First-principles data

r2SCAN+rVV10 predicts that orthorhombic Sb2SiSr5 in No. 62 has a mean electron effective mass of 0.82 m_e. r2SCAN gives rhombohedral O4Pa2Se in No. 166 a mean electron effective mass of 5.00 m_e.